Calculations on orthorhombic NbPtPd4 (Cmmm, No. 65) with r2SCAN+SOC (remark: doubtful: it includes the strain energy of another functional's geometry) yield a formation energy of -0.4 eV atom⁻¹. With r2SCAN, we obtain for BaRhIn2 (Cmcm) a formation energy of -0.6 eV atom⁻¹. With r2SCAN, we obtain for Zr6Bi2SbO6 (Fmmm) a formation energy of -2.5 eV atom⁻¹. With LDA, we obtain for monoclinic Li4BaSrO4 (C2/m, No. 12) a formation energy of -2.4 eV atom⁻¹. With HSE06, we obtain for orthorhombic Mg8Au3Bi2 (Cmmm, No. 65) (remark: doubtful: it includes the strain energy of another functional's geometry) a formation energy of -0.4 eV atom⁻¹. Calculations on monoclinic CoSi (C2/m, No. 12) with LDA (remark: doubtful: it includes the strain energy of another functional's geometry) yield a formation energy of -0.6 eV atom⁻¹. Experiment gives CoSi (FeSi type, P213) a formation enthalpy of -0.52 eV/atom. With PET-OMat-S (machine-learned potential), we obtain for La3LuCr4C2Si4 (Amm2) a formation energy of -0.5 eV atom⁻¹. With r2SCAN+D3(BJ)-ATM+SOC, we obtain for Sc2In3N5 (R3m) (remark: doubtful: it includes the strain energy of another functional's geometry) a formation energy of -0.8 eV atom⁻¹. With PBEsol, we obtain for rhombohedral CaLa2Ir (R-3m, No. 166) a formation energy of -0.4 eV atom⁻¹. With r2SCAN, we obtain for Sc2Nb2Fe2Si3Ge (Cm) a formation energy of -0.5 eV atom⁻¹. Calculations on orthorhombic Sn3Si6C (Imm2, No. 44) with MS-B86bl (remark: doubtful: it includes the strain energy of another functional's geometry) yield a formation energy of 0.4 eV atom⁻¹. Calculations on rhombohedral NbBSe (R-3m, No. 166) with MS-PBEl (remark: doubtful: it includes the strain energy of another functional's geometry) yield a formation energy of -0.8 eV atom⁻¹. With PBEsol, we obtain for trigonal Ga6Al2N7P (P3m1, No. 156) a formation energy of -0.6 eV atom⁻¹. Calculations on orthorhombic Pt3Sb2 (Ibam, No. 72) with rev-vdW-DF2 (remark: doubtful: it includes the strain energy of another functional's geometry) yield a formation energy of -0.2 eV atom⁻¹. Calculations on monoclinic GaAl5As4Sb2 (P2, No. 3) with TM (remark: doubtful: it includes the strain energy of another functional's geometry) yield a formation energy of -0.2 eV atom⁻¹. Calculations on tetragonal CsRbMgI4 (I4mm, No. 107) with vdW-DF2 yield a formation energy of -1.6 eV atom⁻¹. With r2SCAN+D3(BJ), we obtain for monoclinic InGa3TeSe2S (Pm, No. 6) a formation energy of -0.6 eV atom⁻¹. Calculations on tetragonal Hf4AlP (P4/mcc, No. 124) with r2SCAN yield a formation energy of -0.7 eV atom⁻¹. With HSE06, we obtain for monoclinic Y6N5F (C2/m, No. 12) (remark: doubtful: it includes the strain energy of another functional's geometry) a formation energy of -2.0 eV atom⁻¹. With PBEsol, we obtain for rhombohedral LuBiO2 (R-3m, No. 166) a formation energy of -2.5 eV atom⁻¹. Calculations on monoclinic W3Mo2S7Se3 (Cm, No. 8) with rVV10 yield a formation energy of -0.8 eV atom⁻¹. With HSE06, we obtain for monoclinic Mn2Al3Si2 (Cm, No. 8) (remark: doubtful: it includes the strain energy of another functional's geometry) a formation energy of 0.2 eV atom⁻¹. With BEEF-vdW, we obtain for orthorhombic TiCoGe (Pnma, No. 62) (remark: doubtful: it includes the strain energy of another functional's geometry) a formation energy of -0.6 eV atom⁻¹. With r2SCAN+rVV10, we obtain for tetragonal K3Rb2AuO2Te (P-4m2, No. 115) (remark: doubtful: it includes the strain energy of another functional's geometry) a formation energy of -1.2 eV atom⁻¹. Calculations on tetragonal Hf4NbC2N3 (I4mm, No. 107) with PET-OMAD-S (machine-learned potential) yield a formation energy of -1.5 eV atom⁻¹. With MS-B86bl, we obtain for tetragonal Rh2PtIn (I4/mmm, No. 139) (remark: doubtful: it includes the strain energy of another functional's geometry) a formation energy of -0.2 eV atom⁻¹. Calculations on monoclinic Ba4Ag2N (P2_1/m, No. 11) with r2SCAN yield a formation energy of -0.3 eV atom⁻¹. Calculations on tetragonal Nb2WMo (P4/mmm, No. 123) with PET-OMat-S (machine-learned potential) yield a formation energy of -0.1 eV atom⁻¹. Calculations on tetragonal Zr10AlSnSb4 (I422, No. 97) with PET-MAD-S 1.6 (machine-learned potential) yield a formation energy of -0.8 eV atom⁻¹. Calculations on tetragonal Ca4PbTe5 (I4/mmm, No. 139) with HSE06 yield a formation energy of -1.6 eV atom⁻¹. With PBEsol, we obtain for orthorhombic Ag2TeS (Cmc2_1, No. 36) a formation energy of 0.0 eV atom⁻¹. Calculations on NaHS (R3m) with PET-MAD-S 1.6 (machine-learned potential) yield a formation energy of -0.8 eV atom⁻¹. Experiment gives NaHS (R-3m) a formation enthalpy of -238.9 kJ/mol (298.15 K).